- Ba₂HfZrO₆ (space group Fm3̄m): PBEsol direction-averaged optical dielectric constant 4.830, direction-averaged n(0) 2.198, ne − no 0.000
- La₆MoO₁₂ (space group R3̄): PBEsol direction-averaged optical dielectric constant 5.049, direction-averaged n(0) 2.247
- La₂C₂N₄ClF (space group Pm): PBEsol direction-averaged optical dielectric constant 4.538, direction-averaged n(0) 2.130
- Al₅PSbAs₃ (space group Cm): PBEsol (remark: doubtful) direction-averaged optical dielectric constant 9.982, direction-averaged n(0) 3.159
- CsRb₃Pd₂Se₄ (space group Cm): PBEsol direction-averaged optical dielectric constant 6.520, direction-averaged n(0) 2.554
- Na₄Ag₂SbBi (space group Amm2): PBEsol (remark: doubtful) direction-averaged optical dielectric constant 15.48, direction-averaged n(0) 3.934
- Li2Ta5NbO16 (space group Pc): r2SCAN direction-averaged optical dielectric constant 4.768, direction-averaged n(0) 2.183
- Zn₃As₂O₈ (space group P1̄): r2SCAN+D3(BJ) direction-averaged optical dielectric constant 3.433, direction-averaged n(0) 1.853
- Fr₂NiCl₆ (space group Fm3̄m): PBEsol (remark: doubtful) direction-averaged optical dielectric constant 3.655, direction-averaged n(0) 1.912
- LaLu₇Si₈O₂₈ (space group P1): r2SCAN direction-averaged optical dielectric constant 3.305, direction-averaged n(0) 1.818
- Cd₄Zn₄S₃Se₅ (space group P3m1): r2SCAN (remark: doubtful) direction-averaged optical dielectric constant 6.039, direction-averaged n(0) 2.458
- MgGa2Se2Te2 (space group P1): PBEsol direction-averaged optical dielectric constant 8.158, direction-averaged n(0) 2.856